We ran r2SCAN+D3(BJ)-ATM on Ru2Mo4NbTi (11-20) (R-3m, rhombohedral) (film thickness 11.0 Å) and found that its density of states within about 0.2 eV of the Fermi level is 0.980 states/eV per atom.
When the point defect Va(Al) (q = 0) in AlGa2InP4 (Pmm2, orthorhombic) (32-atom host supercell) is calculated with DFT (PBEsol), the mean outward shift of the defect site's first shell of neighbours is -0.171 Å and the largest shift of a host atom is 0.218 Å.
We ran N12 on the point defect Sb(Ge) (next to 5 Ge, 2 Nb and 3 Ti) in Nb2TiGe6 (C222, orthorhombic) (substitution level 1/24) and found that its density of states within about 0.4 eV of the Fermi level is 0.366 states/eV per atom.
When the point defect Va(As) (q = 0) (site 1 of 5) in Ga8P3As5 (R3m, rhombohedral) (48-atom simulation cell, with respect to the elemental phases) is calculated with DFT (r2SCAN) (remark: doubtful), the formation energy is 3.7 eV.
We ran DFT (PBEsol) on D024 Pt3Zr (0001) (P6_3/mmc, hexagonal) (film thickness 6.9 Å) and found that its density of states within about 0.2 eV of the Fermi level is 0.621 states/eV per atom.
We ran r2SCAN+rVV10 on the point defect Si(Al) (next to 2 Al, 4 B and 8 Fe) in Al3Fe4B2 (P4/mmm, tetragonal) (substitution level 1/12) and found that its density of states within about 0.4 eV of the Fermi level is 0.340 states/eV per atom.
We ran HISS on AuTi3C (Pm-3m, cubic) and found that its density of states within about 0.4 eV of the Fermi level is 0.270 states/eV per atom.
We ran DFT (r2SCAN) on LaMnOTe2 (C2/m) (remark: not the ground state) and found that its lattice constant a is 12.30 Å, its lattice constant b is 4.129 Å and its lattice constant c is 9.195 Å.
As measured, Nb2O5 (phase not stated) has a band gap of 3.4 eV (approximate). We ran hybrid DFT (HSE06) on B-niobia (C2/c, monoclinic) and found that its calculated widest gap near the Fermi level is 4.069 eV and its calculated gap between filled and empty levels is 4.069 eV.
We ran DFT (r2SCAN) on a neutral Sr vacancy (site 2 of 2) in Sr3HfNb2O9 (P4/mmm) (30-atom cell) and found that its mean outward shift of the defect site's first shell of neighbours is 0.051 Å and its largest shift of a host atom is 0.096 Å.
We ran hybrid DFT (HSE06) on Ir3SeSTe4 (Cm, monoclinic) (remark: doubtful: it includes the strain energy of another functional's geometry) and found that its formation energy is -0.4 eV per atom.
We ran DFT (r2SCAN) on the point defect Cd(Nb) (5-fold site) in Nb5Ba2O9 (P4/mmm, tetragonal) (substitution level 1/10) and found that its substitution energy is 2.9 eV.